DFT results

Within r2SCAN+U, TiTaVO6 (P4_2nm, tetragonal) (temperature: 300) is found to have a Γ_4ph/Γ_total of heat-carrying phonons at 300 K (r2SCAN+U, BTE) of 13.7 % and a r2SCAN+U BTE phonon MFP at 50% thermal conductivity accumulation at 300 K of 21.8 nm.

InTa2Se4 (R-3m, rhombohedral) was studied in r2SCAN meta-GGA (remark: the magnetic order is undecided), where its magnetization M equals 0.05 Bohr magnetons per atom.